Computed values

* Pb3Ge2SSe4 (R3m, no. 160): DFT-r2SCAN conduction-band effective mass 0.21 mₑ
* ScGe3O6H3 (R3m, no. 160): mBJ conduction-band effective mass 0.98 mₑ
* C6H10S2 (P21/c, no. 14): rVV10 (remark: doubtful) conduction-band effective mass 0.79 mₑ
* alpha-tin selenide, ε_[001] = -1.5%, uniaxial: vdW-DF-C09 conduction-band effective mass 0.18 mₑ
* RbZn2Br5 (C2): WC conduction-band effective mass 0.33 mₑ
* Ba3Sc4O9 (R-3): DFT-r2SCAN (remark: doubtful) conduction-band effective mass 2.16 mₑ
* Sr2HfTiO6 (I4/m), +3% shear strain between [001] and [110]: DFT-r2SCAN conduction-band effective mass 0.80 mₑ
* BaCuBiS3 (P21/m), +1.5% uniaxial strain along [010], other dimensions held: DFT-r2SCAN conduction-band effective mass 0.41 mₑ
* akimotoite (magnesium metasilicate), ε_[1-100] = -1.5%, uniaxial: DFT-HSE06 conduction-band effective mass 0.40 mₑ
* C2H6Hg2O6Se2 (C2/c), at 6 GPa: r2SCAN+D3(BJ) conduction-band effective mass 0.47 mₑ
* C14H12Cl6Si2 (P-1, no. 2), P = 1 GPa: DFT (LDA) conduction-band effective mass 1.90 mₑ
* Ga2BN3 (Imm2, no. 44), P = 5 GPa: revTPSS conduction-band effective mass 0.27 mₑ
* tin monoxide (Pca21, no. 29): DFT-HSE06 conduction-band effective mass 0.46 mₑ
* CaZnO2 (Pmmn): vdW-DF2 conduction-band effective mass 0.33 mₑ
* gold(III) chloride (P21/c, no. 14): DFT (LDA) conduction-band effective mass 1.79 mₑ
* lithium trisilicate (Pbcm, no. 57): r2SCAN+rVV10 conduction-band effective mass 0.54 mₑ